Calculated properties

* Hf$_{2}$ZrTiN$_{4}$Br$_{4}$, 2D form, biaxially strained in plane by +0.75%: PET-OMat-S+D3(BJ) (machine-learned potential) E$_{strained}$ − E$_{unstrained}$ 1.499 meV per atom, average in-plane stress σ$_{2D}$ (+ tensile, − compressive) 1.320 N/m
* In$_{3}$GaN$_{4}$ (space group Cm): GW (G0W0 from PBE) calculated direct gap E$_{g}$,dir 0.632 eV
* KNaLi$_{2}$Se$_{2}$ (space group P4mm): DFT-PBE (remark: doubtful) harmonic mean of the directional hole effective masses 0.711 mₑ
* AgS$_{4}$I (space group I4$_{1}$/a): DFT-PBEsol theoretical density 3.809 g/cc, mean nearest-neighbor separation 2.272 Å, a-axis length 6.039 Å, c-axis lattice parameter 17.36 Å, mean bond length between the I site and its 8 nearest neighbours 3.373 Å